The P–P complex (P_In–P_In) in zinc-blende indium monophosphide [F-43m, #216] (charge -1, spin 1/2, about C1 symmetry, nucleus: P with 2 P at 2.23 to 2.24 Å, part of the defect and with the most spin) was studied in PBEsol on HSE06 geometries (remark: this charge is never the stable one), where its spin-up minus spin-down electron count in the atom's Voronoi cell equals 0.315 electrons. Pd on the Ga site (Pd_Ga) in zinc-blende gallium(III) antimonide [F-43m, #216] (in the growth that favours it most, with chemical potentials relative to the elements of -0.97 eV for Pd and -0.37 eV for Ga) was studied in r2SCAN+rVV10 with HSE06 band edges (remark: an unsure finite-size correction; not checked against measurements), where its formation energy E_f of the defect with charge 0 for a Fermi level at the top of the valence band equals 2.15 eV and its formation energy E_f of the defect with charge -2 for a Fermi level at the top of the valence band equals 2.88 eV.